compound & space group & method & result \\
\hline
monoclinic ZnGeO3 (zinc metagermanate) & C2/c & DFT (r2SCAN) & average nearest-neighbor distance around Zn (CN = 6) 2.127 Å \\
monoclinic F5InZn & C2/c & hybrid DFT (HSE06) & average nearest-neighbor distance around Zn (CN = 6) 2.028 Å \\
monoclinic ordered Zn0.5Hg0.5O & C2/c & hybrid DFT (HSE06) & average nearest-neighbor distance around Zn (CN = 6) 2.162 Å \\
monoclinic CdF4N4Zn & C2/m & r²SCAN+D3(BJ) & average nearest-neighbor distance around Zn (CN = 6) 2.067 Å; average nearest-neighbor distance around Cd (CN = 6) 2.241 Å \\
Ba3Mg3Pd3Zn2Cd & Cm & DFT (r2SCAN) & average nearest-neighbor distance around Zn (CN = 6) 2.768 Å; average nearest-neighbor distance around Cd (CN = 6) 2.866 Å \\